crystal & symmetry & system & theory & remark & result \\
\hline
polar o-ZrO2 with 3.12% of the cations replaced by Ba and 1.56% of the O sites left vacant as compensation & - & (001) film at -3% biaxial strain, one quasi-random Zr31BaO63 cell & r²SCAN+rVV10 & not checked against measurements & a lattice parameter 5.133 Å; cell length b 4.910 Å; cell parameter c 5.216 Å \\
hexagonal Ti & P6_3/mmc & randomly distributed B interstitials, 6.2 per 100 lattice sites & DFT (PBEsol) & - & theoretical density 4.69 g cm⁻³; ΔV/V0 vs. the defect-free crystal with equal site count (uncertainty ≥ 0.5 percentage points) 2.7 % \\
one Fe atom on free-standing monolayer h-BN with a 21.8° tilt boundary of pentagons and heptagons, with B-B bonds & - & - & HSE06+rVV10 on r²SCAN+rVV10 geometries & the same calculation in r2SCAN+rVV10 missed its lab check & depth of the deepest binding site below the free-atom energy (positive if bound) 0.61 eV; saddle-point energy for passing through, measured from the free-atom limit 1.76 eV; energy at the most stable site relative to an adatom on the pristine sheet -0.61 eV; energy relative to an adatom on the pristine sheet at the transition state for passing through 1.75 eV \\
CO-precovered Ir(111) (5.8 CO per nm²) with adsorbed HCl & - & 1.03 nm² cell & RPBE//rev-vdW-DF2 & the same calculation in rev-vdW-DF2 missed its lab check on clean surfaces & adsorbate binding energy (negative = attractive) 0.20 eV \\